First-principles data

Task: estimate the PBEsol result for Yb2RbTlS2Se2 [R3m] (1 + 1 superlattice).
Answer: volume per atom 26.3 Å^3/atom

Q: What does HSE06@PBE give for a two-dimensional crystal of WSTe (remark: doubtful)?
A: The conduction band minimum below the vacuum level is 2.73 eV.